Relaxed structures from a DFT study of N2H4 adsorbed on Ru(10-15) precovered with 0.6 cymene per nm²

They can include metastable forms and reference structures, such as a clean host or a free molecule. Learned potentials proposed many of the starting structures, and made any amorphous part.

A slab (C10H18N2Ru100), relaxed in rev-vdW-DF2 with the first 50 atoms held:
130
Lattice="14.2115 0 0 -6.4626 11.9131 0 0 0 25" pbc="T T F"
Ru 7.378 0.919 6
Ru 6.086 3.301 6
Ru 4.793 5.684 6
Ru 3.501 8.067 6
Ru 2.208 10.449 6
Ru 0.273 0.148 6.134
Ru -1.02 2.53 6.134
Ru -2.312 4.913 6.134
Ru -3.605 7.296 6.134
Ru -4.897 9.678 6.134
Ru 4.793 1.058 6.803
Ru 3.501 3.441 6.803
Ru 2.208 5.824 6.803
Ru 0.916 8.206 6.803
Ru -0.377 10.589 6.803
Ru 11.899 0.287 6.937
Ru 10.607 2.67 6.937
Ru 9.314 5.053 6.937
Ru 8.022 7.435 6.937
Ru 6.729 9.818 6.937
Ru 2.208 1.198 7.607
Ru 0.916 3.581 7.607
Ru -0.377 5.963 7.607
Ru -1.669 8.346 7.607
Ru -2.962 10.729 7.607
Ru 9.314 0.427 7.741
Ru 8.022 2.81 7.741
Ru 6.729 5.192 7.741
Ru 5.437 7.575 7.741
Ru 4.144 9.957 7.741
Ru -0.377 1.338 8.411
Ru -1.669 3.72 8.411
Ru -2.962 6.103 8.411
Ru -4.254 8.485 8.411
Ru -5.547 10.868 8.411
Ru 6.729 0.567 8.544
Ru 5.437 2.949 8.544
Ru 4.144 5.332 8.544
Ru 2.852 7.714 8.544
Ru 1.559 10.097 8.544
Ru 11.25 1.477 9.214
Ru 9.957 3.86 9.214
Ru 8.665 6.242 9.214
Ru 7.372 8.625 9.214
Ru 6.08 11.008 9.214
Ru 4.144 0.706 9.348
Ru 2.852 3.089 9.348
Ru 1.559 5.471 9.348
Ru 0.267 7.854 9.348
Ru -1.026 10.237 9.348
Ru 8.674 1.62 10.009
Ru 7.378 4.003 10.007
Ru 6.083 6.383 10.006
Ru 4.792 8.769 10.011
Ru 3.502 11.154 10.011
Ru 1.571 0.853 10.108
Ru 0.276 3.234 10.123
Ru -1.015 5.613 10.122
Ru -2.312 8.003 10.125
Ru -3.601 10.375 10.121
Ru 6.078 1.756 10.798
Ru 4.789 4.141 10.797
Ru 3.498 6.522 10.797
Ru 2.202 8.906 10.795
Ru 0.912 11.293 10.795
Ru 13.18 0.971 10.938
Ru 8.007 10.512 10.935
Ru 11.876 3.37 10.951
Ru 10.602 5.747 10.96
Ru 9.299 8.128 10.97
Ru 0.897 6.654 11.647
Ru -0.396 9.038 11.644
Ru 10.588 1.118 11.736
Ru 3.475 1.888 11.652
Ru 9.297 3.489 11.711
Ru 2.183 4.268 11.65
Ru 7.994 5.887 11.71
Ru 6.712 8.259 11.703
Ru 5.415 10.647 11.726
Ru -1.699 11.414 11.653
Ru 0.874 2.016 12.336
Ru -0.4 4.38 12.33
Ru -1.665 6.815 12.321
Ru -3.019 9.19 12.34
Ru -4.29 11.562 12.329
Ru 7.971 1.235 12.472
Ru 6.673 3.626 12.474
Ru 5.383 6.014 12.476
Ru 4.098 8.388 12.482
Ru 2.806 10.773 12.475
Ru 12.604 2.186 13.088
Ru 8.698 9.4 13.127
Ru 7.423 11.73 13.113
Ru 5.483 1.424 13.235
Ru 4.19 3.817 13.235
Ru 11.308 4.567 13.166
Ru 2.901 6.2 13.236
Ru 9.976 6.946 13.168
Ru 1.626 8.591 13.237
Ru 0.315 10.961 13.232
H -0.809 7.434 14.313
H 6.48 8.873 14.314
H 7.337 4.447 14.702
N 7.255 9.373 14.809
N 6.811 10.76 14.97
H 8.321 3 15.091
H 5.795 10.797 15.141
C 9.4 4.872 15.186
C 9.305 6.298 15.185
H -2.095 9.303 15.237
C 8.159 4.058 15.338
C 10.67 4.25 15.261
C -2.348 5.053 15.28
C -2.436 6.482 15.316
C -3.718 7.101 15.325
H 8.324 6.731 15.397
C -1.175 7.316 15.381
H 10.72 3.188 15.515
H -1.403 4.577 15.535
H 0.312 5.715 15.612
H -3.806 8.141 15.633
H 7.403 8.925 15.726
H 7.316 11.175 15.76
C -1.398 8.742 15.882
H -0.442 9.29 15.863
C -0.019 6.633 16.119
H 0.848 7.312 16.144
H 7.797 4.123 16.381
H -1.781 8.75 16.916
H -0.297 6.388 17.157

A slab (C10H18N2Ru100), relaxed in rev-vdW-DF2 with the first 50 atoms held:
130
Lattice="14.2115 0 0 -6.4626 11.9131 0 0 0 25" pbc="T T F"
Ru 7.378 0.919 6
Ru 6.086 3.301 6
Ru 4.793 5.684 6
Ru 3.501 8.067 6
Ru 2.208 10.449 6
Ru 0.273 0.148 6.134
Ru -1.02 2.53 6.134
Ru -2.312 4.913 6.134
Ru -3.605 7.296 6.134
Ru -4.897 9.678 6.134
Ru 4.793 1.058 6.803
Ru 3.501 3.441 6.803
Ru 2.208 5.824 6.803
Ru 0.916 8.206 6.803
Ru -0.377 10.589 6.803
Ru 11.899 0.287 6.937
Ru 10.607 2.67 6.937
Ru 9.314 5.053 6.937
Ru 8.022 7.435 6.937
Ru 6.729 9.818 6.937
Ru 2.208 1.198 7.607
Ru 0.916 3.581 7.607
Ru -0.377 5.963 7.607
Ru -1.669 8.346 7.607
Ru -2.962 10.729 7.607
Ru 9.314 0.427 7.741
Ru 8.022 2.81 7.741
Ru 6.729 5.192 7.741
Ru 5.437 7.575 7.741
Ru 4.144 9.957 7.741
Ru -0.377 1.338 8.411
Ru -1.669 3.72 8.411
Ru -2.962 6.103 8.411
Ru -4.254 8.485 8.411
Ru -5.547 10.868 8.411
Ru 6.729 0.567 8.544
Ru 5.437 2.949 8.544
Ru 4.144 5.332 8.544
Ru 2.852 7.714 8.544
Ru 1.559 10.097 8.544
Ru 11.25 1.477 9.214
Ru 9.957 3.86 9.214
Ru 8.665 6.242 9.214
Ru 7.372 8.625 9.214
Ru 6.08 11.008 9.214
Ru 4.144 0.706 9.348
Ru 2.852 3.089 9.348
Ru 1.559 5.471 9.348
Ru 0.267 7.854 9.348
Ru -1.026 10.237 9.348
Ru 8.67 1.619 10.01
Ru 7.376 4.003 10.012
Ru 6.085 6.386 10.011
Ru 4.796 8.767 10.011
Ru 3.498 11.149 10.004
Ru 1.567 0.851 10.123
Ru 0.275 3.232 10.127
Ru -1.014 5.614 10.122
Ru -2.305 8.001 10.109
Ru -3.599 10.383 10.124
Ru 6.084 1.758 10.799
Ru 4.787 4.141 10.797
Ru 3.499 6.527 10.796
Ru 2.202 8.906 10.798
Ru 0.913 11.288 10.797
Ru 13.189 0.985 10.941
Ru 10.59 5.749 10.938
Ru 9.305 8.123 10.942
Ru 11.885 3.364 10.958
Ru 7.995 10.519 10.956
Ru -1.69 11.417 11.647
Ru 10.57 1.118 11.708
Ru 3.482 1.884 11.651
Ru 9.297 3.494 11.702
Ru 2.181 4.265 11.65
Ru 7.999 5.882 11.724
Ru 0.893 6.652 11.65
Ru 6.712 8.262 11.719
Ru -0.399 9.036 11.653
Ru 5.412 10.632 11.715
Ru 0.926 2.044 12.33
Ru -0.433 4.429 12.336
Ru -1.706 6.794 12.329
Ru -2.999 9.161 12.336
Ru -4.27 11.528 12.326
Ru 7.972 1.245 12.476
Ru 6.679 3.624 12.484
Ru 5.387 6.005 12.479
Ru 4.094 8.391 12.476
Ru 2.797 10.77 12.474
Ru 11.278 4.62 13.124
Ru 10.018 6.965 13.111
Ru 8.734 9.343 13.091
Ru 5.487 1.434 13.237
Ru 12.602 2.214 13.155
Ru 4.197 3.819 13.239
Ru 2.901 6.195 13.233
Ru 1.613 8.578 13.238
Ru 0.319 10.966 13.236
Ru 7.419 11.705 13.186
H 9.034 4.149 14.29
H 10.927 0.088 14.747
N 9.814 4.622 14.803
H 7.643 8.726 14.841
H 5.296 9.583 14.791
C 11.959 0.415 14.902
C 0.353 1.225 15.024
H 1.398 1.554 15.049
N 9.403 6.015 14.977
C 12.189 1.796 15.216
C -0.67 2.261 15.185
H 8.393 6.074 15.176
C 6.482 11.307 15.168
H 0.634 3.986 15.251
C -6.379 11.762 15.32
H 11.376 2.406 15.614
C 5.975 9.939 15.596
H 9.933 4.157 15.716
H -1.049 4.331 15.693
H -5.578 11.109 15.671
C -0.248 3.581 15.774
H 9.938 6.417 15.753
C 7.064 8.893 15.785
H 6.611 7.919 16.028
H 7.772 9.166 16.584
H 0.02 3.459 16.84
H 4.299 10.75 16.756
C 5.145 10.061 16.887
H 4.737 9.079 17.169
H 5.766 10.431 17.719

A slab (C10H18N2Ru100), relaxed in rev-vdW-DF2 with the first 50 atoms held:
130
Lattice="14.2115 0 0 -6.4626 11.9131 0 0 0 25" pbc="T T F"
Ru 7.378 0.919 6
Ru 6.086 3.301 6
Ru 4.793 5.684 6
Ru 3.501 8.067 6
Ru 2.208 10.449 6
Ru 0.273 0.148 6.134
Ru -1.02 2.53 6.134
Ru -2.312 4.913 6.134
Ru -3.605 7.296 6.134
Ru -4.897 9.678 6.134
Ru 4.793 1.058 6.803
Ru 3.501 3.441 6.803
Ru 2.208 5.824 6.803
Ru 0.916 8.206 6.803
Ru -0.377 10.589 6.803
Ru 11.899 0.287 6.937
Ru 10.607 2.67 6.937
Ru 9.314 5.053 6.937
Ru 8.022 7.435 6.937
Ru 6.729 9.818 6.937
Ru 2.208 1.198 7.607
Ru 0.916 3.581 7.607
Ru -0.377 5.963 7.607
Ru -1.669 8.346 7.607
Ru -2.962 10.729 7.607
Ru 9.314 0.427 7.741
Ru 8.022 2.81 7.741
Ru 6.729 5.192 7.741
Ru 5.437 7.575 7.741
Ru 4.144 9.957 7.741
Ru -0.377 1.338 8.411
Ru -1.669 3.72 8.411
Ru -2.962 6.103 8.411
Ru -4.254 8.485 8.411
Ru -5.547 10.868 8.411
Ru 6.729 0.567 8.544
Ru 5.437 2.949 8.544
Ru 4.144 5.332 8.544
Ru 2.852 7.714 8.544
Ru 1.559 10.097 8.544
Ru 11.25 1.477 9.214
Ru 9.957 3.86 9.214
Ru 8.665 6.242 9.214
Ru 7.372 8.625 9.214
Ru 6.08 11.008 9.214
Ru 4.144 0.706 9.348
Ru 2.852 3.089 9.348
Ru 1.559 5.471 9.348
Ru 0.267 7.854 9.348
Ru -1.026 10.237 9.348
Ru 8.671 1.622 10.006
Ru 7.379 4.006 10.009
Ru 6.089 6.385 10.011
Ru 4.792 8.766 10.013
Ru 3.497 11.151 10.008
Ru 1.567 0.853 10.122
Ru 0.277 3.228 10.124
Ru -1.017 5.615 10.119
Ru -2.307 7.998 10.123
Ru -3.597 10.381 10.108
Ru 6.078 1.757 10.798
Ru 4.791 4.141 10.795
Ru 3.494 6.522 10.797
Ru 2.203 8.908 10.797
Ru 0.911 11.289 10.796
Ru 10.591 5.736 10.95
Ru 9.294 8.137 10.936
Ru 8.007 10.51 10.935
Ru 13.178 0.979 10.969
Ru 11.892 3.369 10.957
Ru 2.184 4.269 11.649
Ru 0.893 6.657 11.648
Ru 10.59 1.108 11.71
Ru 3.473 1.885 11.654
Ru 9.29 3.51 11.711
Ru 8.005 5.883 11.737
Ru 6.707 8.263 11.727
Ru -0.401 9.035 11.65
Ru 5.413 10.653 11.701
Ru -1.691 11.417 11.652
Ru 0.888 1.997 12.339
Ru -0.367 4.426 12.315
Ru -1.718 6.813 12.329
Ru -3.004 9.171 12.335
Ru -4.283 11.548 12.328
Ru 7.975 1.244 12.475
Ru 6.674 3.63 12.471
Ru 5.386 6.011 12.476
Ru 4.092 8.391 12.484
Ru 2.805 10.767 12.475
Ru 9.998 6.996 13.086
Ru 8.712 9.358 13.113
Ru 7.448 11.695 13.126
Ru 5.479 1.437 13.237
Ru 12.578 2.203 13.168
Ru 4.189 3.814 13.232
Ru 11.29 4.608 13.159
Ru 2.91 6.2 13.238
Ru 1.608 8.582 13.237
Ru 0.314 10.96 13.236
H 8.949 1.83 14.297
H 5.802 10.115 14.312
N 6.642 10.493 14.81
N 7.565 9.366 14.967
H 1.073 4.283 15.142
H 7.044 8.493 15.136
C 11.817 2.008 15.249
C 10.643 4.168 15.247
H 0.214 5.849 15.17
C -1.126 2.693 15.276
C 10.589 2.741 15.265
C -1.085 4.118 15.285
C -2.302 4.854 15.281
C 9.271 2.023 15.374
H 7.921 3.751 15.391
H 3.508 11.859 15.427
H 11.789 0.954 15.518
H 9.743 4.734 15.479
H -2.268 5.913 15.547
H -0.22 2.151 15.556
C 0.211 4.822 15.564
H 6.344 10.853 15.729
H 8.187 9.563 15.757
C 9.363 0.643 16.026
H 7.23 2.261 16.035
C 8.153 2.86 15.995
H 8.357 0.201 16.086
H 0.352 4.879 16.659
H 9.778 0.705 17.046
H 8.409 3.176 17.02

A slab (C10H18N2Ru100), relaxed in rev-vdW-DF2 with the first 50 atoms held:
130
Lattice="14.2115 0 0 -6.4626 11.9131 0 0 0 25" pbc="T T F"
Ru 7.378 0.919 6
Ru 6.086 3.301 6
Ru 4.793 5.684 6
Ru 3.501 8.067 6
Ru 2.208 10.449 6
Ru 0.273 0.148 6.134
Ru -1.02 2.53 6.134
Ru -2.312 4.913 6.134
Ru -3.605 7.296 6.134
Ru -4.897 9.678 6.134
Ru 4.793 1.058 6.803
Ru 3.501 3.441 6.803
Ru 2.208 5.824 6.803
Ru 0.916 8.206 6.803
Ru -0.377 10.589 6.803
Ru 11.899 0.287 6.937
Ru 10.607 2.67 6.937
Ru 9.314 5.053 6.937
Ru 8.022 7.435 6.937
Ru 6.729 9.818 6.937
Ru 2.208 1.198 7.607
Ru 0.916 3.581 7.607
Ru -0.377 5.963 7.607
Ru -1.669 8.346 7.607
Ru -2.962 10.729 7.607
Ru 9.314 0.427 7.741
Ru 8.022 2.81 7.741
Ru 6.729 5.192 7.741
Ru 5.437 7.575 7.741
Ru 4.144 9.957 7.741
Ru -0.377 1.338 8.411
Ru -1.669 3.72 8.411
Ru -2.962 6.103 8.411
Ru -4.254 8.485 8.411
Ru -5.547 10.868 8.411
Ru 6.729 0.567 8.544
Ru 5.437 2.949 8.544
Ru 4.144 5.332 8.544
Ru 2.852 7.714 8.544
Ru 1.559 10.097 8.544
Ru 11.25 1.477 9.214
Ru 9.957 3.86 9.214
Ru 8.665 6.242 9.214
Ru 7.372 8.625 9.214
Ru 6.08 11.008 9.214
Ru 4.144 0.706 9.348
Ru 2.852 3.089 9.348
Ru 1.559 5.471 9.348
Ru 0.267 7.854 9.348
Ru -1.026 10.237 9.348
Ru 8.67 1.621 10.007
Ru 7.379 4.006 10.009
Ru 6.09 6.386 10.01
Ru 4.793 8.767 10.011
Ru 3.497 11.151 10.007
Ru 1.566 0.853 10.12
Ru 0.279 3.226 10.125
Ru -1.017 5.616 10.121
Ru -2.308 7.996 10.123
Ru -3.597 10.38 10.109
Ru 6.077 1.757 10.799
Ru 4.792 4.14 10.795
Ru 3.495 6.523 10.795
Ru 2.203 8.909 10.797
Ru 0.912 11.289 10.797
Ru 9.294 8.137 10.936
Ru 8.007 10.511 10.935
Ru 13.176 0.981 10.971
Ru 11.891 3.37 10.961
Ru 10.592 5.735 10.951
Ru 2.189 4.272 11.645
Ru 0.896 6.657 11.647
Ru -0.403 9.035 11.649
Ru 10.587 1.108 11.71
Ru 3.472 1.885 11.653
Ru 9.287 3.507 11.71
Ru 8.004 5.883 11.737
Ru 6.708 8.263 11.727
Ru 5.413 10.653 11.702
Ru -1.694 11.416 11.652
Ru 0.885 1.995 12.339
Ru -0.367 4.423 12.32
Ru -1.72 6.811 12.332
Ru -3.005 9.169 12.336
Ru -4.283 11.548 12.328
Ru 7.969 1.237 12.474
Ru 6.672 3.629 12.471
Ru 5.39 6.012 12.474
Ru 4.094 8.395 12.482
Ru 2.804 10.767 12.476
Ru 9.997 6.994 13.088
Ru 8.708 9.357 13.114
Ru 7.452 11.697 13.126
Ru 5.477 1.436 13.236
Ru 12.556 2.193 13.169
Ru 4.191 3.818 13.232
Ru 11.288 4.607 13.165
Ru 2.92 6.208 13.236
Ru 1.609 8.581 13.236
Ru 0.313 10.961 13.234
H 0.625 4.799 14.314
H 5.797 10.134 14.321
H 9.025 1.343 14.709
N 6.641 10.51 14.812
N 7.56 9.38 14.971
H 8.348 2.959 15.089
H 7.036 8.509 15.144
C 11.648 1.986 15.188
H 1.488 2.702 15.238
C 10.505 2.844 15.188
C 9.146 2.248 15.341
C -1.242 2.545 15.325
C -1.061 3.957 15.315
C 10.677 4.248 15.261
C -2.21 4.81 15.279
H 11.476 0.928 15.401
C 0.326 4.557 15.382
H 9.814 4.869 15.515
H -2.094 5.862 15.533
H -0.418 1.904 15.633
H -0.202 6.678 15.613
H 6.351 10.88 15.729
H 8.187 9.577 15.758
C 1.399 3.591 15.883
H 2.38 4.092 15.866
C 0.386 5.898 16.119
H 1.427 6.254 16.145
H 9.002 1.914 16.385
H 1.194 3.266 16.917
H 0.027 5.799 17.157

A slab (C10H18N2Ru100), relaxed in rev-vdW-DF2 with the first 50 atoms held:
130
Lattice="14.2115 0 0 -6.4626 11.9131 0 0 0 25" pbc="T T F"
Ru 7.378 0.919 6
Ru 6.086 3.301 6
Ru 4.793 5.684 6
Ru 3.501 8.067 6
Ru 2.208 10.449 6
Ru 0.273 0.148 6.134
Ru -1.02 2.53 6.134
Ru -2.312 4.913 6.134
Ru -3.605 7.296 6.134
Ru -4.897 9.678 6.134
Ru 4.793 1.058 6.803
Ru 3.501 3.441 6.803
Ru 2.208 5.824 6.803
Ru 0.916 8.206 6.803
Ru -0.377 10.589 6.803
Ru 11.899 0.287 6.937
Ru 10.607 2.67 6.937
Ru 9.314 5.053 6.937
Ru 8.022 7.435 6.937
Ru 6.729 9.818 6.937
Ru 2.208 1.198 7.607
Ru 0.916 3.581 7.607
Ru -0.377 5.963 7.607
Ru -1.669 8.346 7.607
Ru -2.962 10.729 7.607
Ru 9.314 0.427 7.741
Ru 8.022 2.81 7.741
Ru 6.729 5.192 7.741
Ru 5.437 7.575 7.741
Ru 4.144 9.957 7.741
Ru -0.377 1.338 8.411
Ru -1.669 3.72 8.411
Ru -2.962 6.103 8.411
Ru -4.254 8.485 8.411
Ru -5.547 10.868 8.411
Ru 6.729 0.567 8.544
Ru 5.437 2.949 8.544
Ru 4.144 5.332 8.544
Ru 2.852 7.714 8.544
Ru 1.559 10.097 8.544
Ru 11.25 1.477 9.214
Ru 9.957 3.86 9.214
Ru 8.665 6.242 9.214
Ru 7.372 8.625 9.214
Ru 6.08 11.008 9.214
Ru 4.144 0.706 9.348
Ru 2.852 3.089 9.348
Ru 1.559 5.471 9.348
Ru 0.267 7.854 9.348
Ru -1.026 10.237 9.348
Ru 8.675 1.619 10.008
Ru 7.377 4.002 10.011
Ru 6.082 6.386 10.008
Ru 4.794 8.769 10.001
Ru 3.501 11.154 10.008
Ru 1.567 0.852 10.12
Ru 0.279 3.24 10.128
Ru -1.014 5.615 10.112
Ru -2.303 8 10.123
Ru -3.601 10.381 10.125
Ru 6.081 1.758 10.797
Ru 4.786 4.138 10.799
Ru 3.496 6.527 10.798
Ru 2.204 8.905 10.799
Ru 0.911 11.288 10.796
Ru 13.182 0.978 10.924
Ru 11.885 3.375 10.942
Ru 10.592 5.744 10.937
Ru 9.303 8.118 10.944
Ru 8.013 10.506 10.923
Ru 2.188 4.274 11.648
Ru 10.587 1.117 11.728
Ru 3.484 1.891 11.651
Ru 9.289 3.494 11.726
Ru 7.999 5.891 11.698
Ru 0.89 6.651 11.659
Ru 6.7 8.258 11.723
Ru -0.398 9.036 11.652
Ru 5.405 10.637 11.736
Ru -1.693 11.424 11.654
Ru 0.867 2.066 12.331
Ru -0.42 4.408 12.339
Ru -1.704 6.785 12.329
Ru -2.985 9.134 12.327
Ru -4.283 11.551 12.377
Ru 7.978 1.248 12.474
Ru 6.682 3.627 12.482
Ru 5.388 6.005 12.477
Ru 4.098 8.393 12.472
Ru 2.805 10.773 12.473
Ru 12.566 2.223 13.086
Ru 11.288 4.602 13.117
Ru 10.022 6.929 13.122
Ru 8.716 9.357 13.143
Ru 7.369 11.754 13.118
Ru 5.504 1.44 13.239
Ru 4.199 3.816 13.239
Ru 2.903 6.203 13.236
Ru 1.611 8.585 13.237
Ru 0.316 10.969 13.233
H 8.346 5.368 14.294
C -4.297 11.569 14.617
H 3.167 0.066 14.808
C 1.052 0.581 14.793
H 1.3 1.651 14.846
N 9.19 5.741 14.79
N 10.104 4.607 14.954
H -2.414 9.584 15.005
C -4.51 10.165 15.013
H 11.165 0.191 15.115
H 12.937 2.064 15.134
H 9.573 3.735 15.103
C 13.966 0.162 15.244
C 7.263 10.661 15.206
C 8.367 9.724 15.268
H 6.267 10.283 15.438
C -3.327 9.445 15.61
H 8.891 6.114 15.703
H -3.504 8.363 15.697
C 12.993 1.166 15.836
H 10.711 4.792 15.759
H 8.199 8.764 15.767
C 11.578 0.626 16.038
H 10.905 1.438 16.355
H -3.119 9.852 16.618
H 5.099 11.773 16.83
H 0.329 2.213 16.989
C -0.655 1.749 17.142
H -1.336 2.511 17.551
H 13.666 0.949 17.892

A slab (C10H14Ru100), relaxed in rev-vdW-DF2 with the first 50 atoms held:
124
Lattice="14.2115 0 0 -6.4626 11.9131 0 0 0 25" pbc="T T F"
Ru 7.378 0.919 6
Ru 6.086 3.301 6
Ru 4.793 5.684 6
Ru 3.501 8.067 6
Ru 2.208 10.449 6
Ru 0.273 0.148 6.134
Ru -1.02 2.53 6.134
Ru -2.312 4.913 6.134
Ru -3.605 7.296 6.134
Ru -4.897 9.678 6.134
Ru 4.793 1.058 6.803
Ru 3.501 3.441 6.803
Ru 2.208 5.824 6.803
Ru 0.916 8.206 6.803
Ru -0.377 10.589 6.803
Ru 11.899 0.287 6.937
Ru 10.607 2.67 6.937
Ru 9.314 5.053 6.937
Ru 8.022 7.435 6.937
Ru 6.729 9.818 6.937
Ru 2.208 1.198 7.607
Ru 0.916 3.581 7.607
Ru -0.377 5.963 7.607
Ru -1.669 8.346 7.607
Ru -2.962 10.729 7.607
Ru 9.314 0.427 7.741
Ru 8.022 2.81 7.741
Ru 6.729 5.192 7.741
Ru 5.437 7.575 7.741
Ru 4.144 9.957 7.741
Ru -0.377 1.338 8.411
Ru -1.669 3.72 8.411
Ru -2.962 6.103 8.411
Ru -4.254 8.485 8.411
Ru -5.547 10.868 8.411
Ru 6.729 0.567 8.544
Ru 5.437 2.949 8.544
Ru 4.144 5.332 8.544
Ru 2.852 7.714 8.544
Ru 1.559 10.097 8.544
Ru 11.25 1.477 9.214
Ru 9.957 3.86 9.214
Ru 8.665 6.242 9.214
Ru 7.372 8.625 9.214
Ru 6.08 11.008 9.214
Ru 4.144 0.706 9.348
Ru 2.852 3.089 9.348
Ru 1.559 5.471 9.348
Ru 0.267 7.854 9.348
Ru -1.026 10.237 9.348
Ru 8.676 1.623 10.01
Ru 7.384 4.006 10.012
Ru 6.088 6.383 10.009
Ru 4.793 8.768 10
Ru 3.5 11.154 10.008
Ru 1.567 0.852 10.118
Ru 0.28 3.239 10.125
Ru -1.015 5.616 10.113
Ru -2.302 7.999 10.122
Ru -3.603 10.383 10.124
Ru 6.079 1.757 10.797
Ru 4.784 4.138 10.798
Ru 3.493 6.525 10.799
Ru 2.203 8.905 10.798
Ru 0.908 11.287 10.797
Ru 13.18 0.981 10.925
Ru 11.879 3.365 10.938
Ru 10.586 5.738 10.935
Ru 9.292 8.121 10.929
Ru 8.014 10.505 10.918
Ru 2.186 4.275 11.648
Ru -0.396 9.034 11.65
Ru 10.587 1.115 11.729
Ru 3.481 1.888 11.652
Ru 8.002 5.886 11.739
Ru 0.891 6.652 11.657
Ru 6.7 8.257 11.724
Ru 5.404 10.636 11.734
Ru -1.692 11.42 11.653
Ru 9.29 3.495 11.751
Ru 0.867 2.063 12.329
Ru -0.422 4.408 12.331
Ru -1.71 6.782 12.328
Ru -2.983 9.137 12.319
Ru -4.285 11.549 12.377
Ru 7.976 1.241 12.471
Ru 6.68 3.626 12.472
Ru 5.384 6.008 12.472
Ru 4.096 8.393 12.47
Ru 2.803 10.771 12.472
Ru 12.566 2.235 13.087
Ru 11.286 4.596 13.089
Ru 10.016 6.938 13.082
Ru 8.719 9.348 13.13
Ru 7.366 11.745 13.111
Ru 5.496 1.439 13.237
Ru 4.197 3.811 13.236
Ru 2.905 6.2 13.238
Ru 1.612 8.584 13.238
Ru 0.315 10.969 13.235
C -4.299 11.539 14.627
H 3.17 0.024 14.816
C 1.06 0.561 14.794
H 1.317 1.629 14.848
H -2.444 9.516 15.004
C -4.528 10.136 15.018
H 11.173 0.194 15.085
H 12.96 2.072 15.112
C 13.967 0.157 15.236
C 7.251 10.658 15.201
C 8.343 9.709 15.261
H 6.25 10.292 15.434
C -3.36 9.386 15.604
H -3.562 8.306 15.686
H 8.162 8.738 15.733
C 12.996 1.171 15.815
C 11.572 0.65 16.004
H 10.904 1.477 16.282
H -3.146 9.774 16.618
H 5.075 11.817 16.814
H 0.33 2.208 16.981
C -0.662 1.758 17.123
H -1.339 2.531 17.513
H 13.638 0.961 17.879
